Computed values

crystal  symmetry  method  density of states within about 0.4 eV of the Fermi energy [states/eV per atom]
Hf3NbRh6Y2  #107  AM05  0.823